Calculated properties

Q: What does DFT (r2SCAN) give for Rb2W4O13 (P6)?
A: The largest e_33 over all crystal orientations is 4.72 C m⁻², the maximum longitudinal piezoelectric coefficient d_33 is 44.5 pC/N, the maximum piezoelectric voltage constant g_33 is 120.8 mV m/N, the maximum shear-mode piezoelectric charge coefficient is 46.6 pC/N, the hydrostatic piezoelectric coefficient d_h is 10.4 pC/N and the maximum electromechanical coupling coefficient k_t² is 49.8 %.

Task: estimate the DFT (r2SCAN) result for KSCN (Ima2).
Answer: largest e_33 over all crystal orientations 0.24 C m⁻²

Q: What does DFT (PBEsol) give for Li2MoO4·H2O (P21)?
A: The largest e_33 over all crystal orientations is 0.62 C m⁻², the maximum longitudinal piezoelectric coefficient d_33 is 20.5 pC/N, the maximum piezoelectric voltage constant g_33 is 310.3 mV m/N, the maximum shear-mode piezoelectric charge coefficient is 24.4 pC/N, the maximum electromechanical coupling coefficient k_t² is 17.6 % and the minimum principal converse piezoelectric coefficient d with the field along the polar axis is -9.9 pC/N.

Q: What does DFT (PBEsol) give for BeGeF4 (Pmn21)?
A: The largest e_33 over all crystal orientations is 0.59 C m⁻², the maximum longitudinal piezoelectric coefficient d_33 is 20.1 pC/N, the maximum piezoelectric voltage constant g_33 is 349.5 mV m/N, the maximum shear-mode piezoelectric charge coefficient is 37.4 pC/N, the hydrostatic piezoelectric coefficient d_h is 19.8 pC/N and the maximum electromechanical coupling coefficient k_t² is 14.3 %.

Q: What does DFT (PBEsol) give for Li2MgCl4 (Pc)?
A: The largest e_33 over all crystal orientations is 0.36 C m⁻², the maximum longitudinal piezoelectric coefficient d_33 is 28.7 pC/N, the maximum piezoelectric voltage constant g_33 is 529.2 mV m/N, the maximum shear-mode piezoelectric charge coefficient is 38.6 pC/N, the hydrostatic piezoelectric coefficient d_h is 5.7 pC/N and the maximum electromechanical coupling coefficient k_t² is 15.5 %.

Q: What does DFT (PBEsol) give for NaBaPtH5 (Imm2)?
A: The largest e_33 over all crystal orientations is 0.54 C m⁻², the maximum longitudinal piezoelectric coefficient d_33 is 24.2 pC/N, the maximum piezoelectric voltage constant g_33 is 207.7 mV m/N, the maximum shear-mode piezoelectric charge coefficient is 44.4 pC/N, the hydrostatic piezoelectric coefficient d_h is 5.2 pC/N and the maximum electromechanical coupling coefficient k_t² is 6.7 %.

Task: estimate the DFT (PBEsol) result for Li2WO4·H2O (P21).
Answer: largest e_33 over all crystal orientations 0.61 C m⁻², maximum longitudinal piezoelectric coefficient d_33 20.8 pC/N, maximum piezoelectric voltage constant g_33 331.2 mV m/N, maximum shear-mode piezoelectric charge coefficient 24.6 pC/N, maximum electromechanical coupling coefficient k_t² 18.1 % and minimum principal converse piezoelectric coefficient d with the field along the polar axis -10.1 pC/N

Task: estimate the DFT (PBEsol) result for Hf3GeO8 (I-42m).
Answer: largest e_33 over all crystal orientations 2.20 C m⁻², maximum longitudinal piezoelectric coefficient d_33 47.9 pC/N, maximum piezoelectric voltage constant g_33 126.2 mV m/N, maximum shear-mode piezoelectric charge coefficient 121.3 pC/N, hydrostatic piezoelectric coefficient d_h 0.0 pC/N and maximum electromechanical coupling coefficient k_t² 7.5 %